Calculated properties

copper gallium oxide CuGaO3 (Pna2_1)
functional: r²SCAN
site magnetic moment (max.): 0.90 μ_B
saturation magnetic polarisation Js: 0.00 T

Mn3O2(OH)2 (I213)
functional: r²SCAN+U
site magnetic moment (max.): 4.00 μ_B
saturation magnetic polarisation Js: 0.00 T
ferromagnetic stabilization energy relative to the lowest competing magnetic order: -79 meV per magnetic atom

lanthanum tantalum oxide La5Ta2O12 (C2/m)
functional: r²SCAN
site magnetic moment (max.): 0.16 μ_B
saturation magnetic polarisation Js: 0.00 T
ferromagnetic stabilization energy relative to the lowest competing magnetic order: -9 meV per magnetic atom

Sr2Fe2As3P (Pm)
functional: r²SCAN
site magnetic moment (max.): 2.79 μ_B
saturation magnetic polarisation Js: 0.00 T
ferromagnetic stabilization energy relative to the lowest competing magnetic order: -267.3 meV per magnetic atom

zirconium iron silicide ZrFeSi (P4/nmm)
functional: r²SCAN
site magnetic moment (max.): 2.58 μ_B
saturation magnetic polarisation Js: 0.59 T
abs(P(EF)): 9 %
ferromagnetic stabilization energy relative to the lowest competing magnetic order: 17 meV per magnetic atom

intermetallic La2FeGa6 (Fm-3m)
functional: PBEsol
site magnetic moment (max.): 1.90 μ_B
saturation magnetic polarisation Js: 0.13 T
abs(P(EF)): 25 %
ferromagnetic stabilization energy relative to the lowest competing magnetic order: 41 meV per magnetic atom

V3As2O9 (P2_1)
functional: r²SCAN+U
site magnetic moment (max.): 0.73 μ_B
saturation magnetic polarisation Js: 0.20 T
ferromagnetic stabilization energy relative to the lowest competing magnetic order: 1 meV per magnetic atom

intermetallic Mn5Ni5Ga2 (Amm2)
functional: r²SCAN
remark: the magnetic order is undecided
site magnetic moment (max.): 4.02 μ_B
saturation magnetic polarisation Js: 0.32 T
abs(P(EF)): 8 %
ferromagnetic stabilization energy relative to the lowest competing magnetic order: -40 meV per magnetic atom